Calculated properties

When orthorhombic RbF·H2O (Pmma) is calculated with r²SCAN, the volumetric mass density is 2.79 g/cm3, the energy relative to competing phases is 14 meV per atom and the cohesive energy of the solid is 3.61 eV/atom.

When Sr3SiO5 (P63mc) is calculated with r²SCAN, the volumetric mass density is 4.31 g/cm3, the energy relative to competing phases is 44 meV per atom and the cohesive energy of the solid is 5.88 eV/atom.